DFT results

r2SCAN run on FeB-type HfSi (space group #62) finished: density of states within about 0.2 eV of the Fermi level = 0.198 states/eV per atom
HSE06 run on tetragonal HfNiPtZn (space group #119), (100) surface plane, 9.9 Å film finished: density of states within about 0.2 eV of the Fermi level = 0.498 states/eV per atom
TM run on Hf2TiN3 (space group P21/m), (100) surface, 10.8 Å film finished: density of states within about 0.2 eV of the Fermi level = 0.408 states/eV per atom
r2SCAN run on GaNTi₂, (11-20) film, about 9 Å thick (on the ordered crystal's own axes), with Zr for the outermost Ti finished: density of states within about 0.2 eV of the Fermi level = 0.501 states/eV per atom, spin polarisation near the Fermi level = 6.20 %, largest spin moment on one atom = 0.099 μB
HISS run on MnSi2 (space group I4/mmm) finished: density of states within about 0.2 eV of the Fermi level = 0.126 states/eV per atom, spin polarisation near the Fermi level = 88.33 %, largest spin moment on one atom = 1.420 μB
r2SCAN run on Ca₂InPd₄Sn, (10-10) film, about 8 Å thick, with Eu for the outermost Ca finished: density of states within about 0.2 eV of the Fermi level = 0.681 states/eV per atom, spin polarisation near the Fermi level = 33.17 %, largest spin moment on one atom = 6.941 μB
PBEsol run on monoclinic IrSi₂Ti₂ (space group #12), (010) surface plane, 7.7 Å film finished: density of states within about 0.2 eV of the Fermi level = 0.927 states/eV per atom
BEEF-vdW run on tetragonal CaY₈ (space group #139), (110) surface plane, 15.0 Å film finished: density of states within about 0.2 eV of the Fermi level = 2.209 states/eV per atom
HSE12 run on V7Ru (space group I4/mmm), (100) surface, 10.5 Å film finished: density of states within about 0.2 eV of the Fermi level = 0.685 states/eV per atom
HSE06 run on hexagonal InN₂SbTi₄ (space group #187), (112̄0) surface plane, 4.7 Å film finished: density of states within about 0.2 eV of the Fermi level = 0.364 states/eV per atom
r2SCAN run on hexagonal InLaRu (space group #189) finished: density of states within about 0.2 eV of the Fermi level = 0.689 states/eV per atom
BEEF-vdW run on CuRu, (11-20) film, about 8 Å thick, with Co for the outermost Ru finished: density of states within about 0.2 eV of the Fermi level = 1.206 states/eV per atom, spin polarisation near the Fermi level = -8.20 %, largest spin moment on one atom = 1.661 μB
PBEsol run on tetragonal PRuSr (space group #129), (100) surface plane, 4.0 Å film finished: density of states within about 0.2 eV of the Fermi level = 1.050 states/eV per atom
LDA run on Np2Pt2In (space group P4/mbm) finished: density of states within about 0.2 eV of the Fermi level = 3.397 states/eV per atom, spin polarisation near the Fermi level = 79.92 %, largest spin moment on one atom = 3.403 μB
HISS run on monoclinic CGe₂La₂Mn₂ (space group #12), (010) surface plane, 10.2 Å film finished: density of states within about 0.2 eV of the Fermi level = 0.317 states/eV per atom, spin polarisation near the Fermi level = 37.66 %, largest spin moment on one atom = 3.445 μB
vdW-DF-cx run on tetragonal In₂ZnZr₃ (space group #123), (110) surface plane, 8.7 Å film finished: density of states within about 0.2 eV of the Fermi level = 1.026 states/eV per atom
OFR2 run on tetragonal In₃NSb₂ (space group #119) finished: density of states within about 0.2 eV of the Fermi level = 0.264 states/eV per atom
r2SCAN+D3(BJ) run on RhIr2Te6 (space group C2/m) finished: density of states within about 0.2 eV of the Fermi level = 0.219 states/eV per atom
LDA run on tetragonal Pt₃RhRu₄ (space group #99), (110) surface plane, 3.8 Å film finished: density of states within about 0.2 eV of the Fermi level = 1.580 states/eV per atom
HSE06 run on hexagonal AgPd (space group #187) finished: density of states within about 0.2 eV of the Fermi level = 0.360 states/eV per atom, mean Fermi velocity = 7.747 10⁵ m/s
r2SCAN run on AlMnPt₂, (110) film, about 12 Å thick, with In for the outermost Al finished: density of states within about 0.2 eV of the Fermi level = 0.324 states/eV per atom, spin polarisation near the Fermi level = -4.48 %, largest spin moment on one atom = 4.411 μB
r2SCAN run on monoclinic Cu₇Pt₃ (space group #12), (010) surface plane, 7.5 Å film finished: density of states within about 0.2 eV of the Fermi level = 0.416 states/eV per atom
LDA run on AlNbRh₂, (110) film, about 8 Å thick finished: density of states within about 0.2 eV of the Fermi level = 0.836 states/eV per atom
MS-PBEl run on Nb₂Se, (100) film, about 14 Å thick finished: density of states within about 0.2 eV of the Fermi level = 0.487 states/eV per atom
HSE06 run on tetragonal AuMoV₂ (space group #123), (110) surface plane, 11.0 Å film finished: density of states within about 0.2 eV of the Fermi level = 0.795 states/eV per atom
PBEsol run on tetragonal InZnZr₂ (space group #139), (100) surface plane, 10.8 Å film finished: density of states within about 0.2 eV of the Fermi level = 1.022 states/eV per atom
PBEsol run on Ti3Te, (111) film, about 7 Å thick, with Sn for the outermost Ti finished: density of states within about 0.2 eV of the Fermi level = 0.828 states/eV per atom
HSE06 run on rhombohedral Cu₂NiRh (space group #166), (112̄0) surface plane, 5.1 Å film finished: density of states within about 0.2 eV of the Fermi level = 0.298 states/eV per atom, spin polarisation near the Fermi level = -28.78 %, largest spin moment on one atom = 1.291 μB
rMS-RPBEl run on cubic MgRh₄Se₈ (space group #216), (001) surface plane, 10.4 Å film finished: density of states within about 0.2 eV of the Fermi level = 0.573 states/eV per atom
r2SCAN+D3(BJ)-ATM run on Ta2NbAsP2 (space group Amm2) finished: density of states within about 0.2 eV of the Fermi level = 0.159 states/eV per atom
MS0 run on orthorhombic NbNiRh (space group #38) finished: density of states within about 0.2 eV of the Fermi level = 0.574 states/eV per atom
r2SCAN run on trigonal NiRu (space group #156) finished: density of states within about 0.2 eV of the Fermi level = 1.197 states/eV per atom